{"compound": "MgMn2As2", "space_group": "P-3m1", "method": "r2SCAN, quasi-harmonic to first order", "Grüneisen γ (300 K, r²SCAN)": 1.39, "(∂P/∂T)_V at 300 K (r2SCAN) [MPa/K]": 2.78}